hydroxylated α-cristobalite SiO₂(101) (single silanols, 4.9 OH/nm²), band of the Si-O stretch of OH bonded to Si (mixed with the motion of the slab's own bonds; the higher in wavenumber of 2 such; 2 modes per cell) at the reacting site after the step O-Ru(C5H5)* + HCOOH → O-Ru(O2CH)* + CpH (earlier: RuCp2 binds at O-H and loses Cp as CpH), 1.6 nm² cell
functional: rev-vdW-DF2
remark: not checked against measurements; the product may have lower forms
infrared intensity (per cell, field normal to the surface): 33 km/mol

otherwise clean Si(001)-(2×1) surface, band of the C-H stretch of CH bonded to three Si (one mode per cell) at the reacting site before the step Cl* + H* → HCl(g) (at the two atoms of one dimer (Si-Cl and C-H)), 2.4 nm² cell
functional: r2SCAN+rVV10
remark: not checked against measurements
infrared intensity (per cell, field normal to the surface): 0.1 km/mol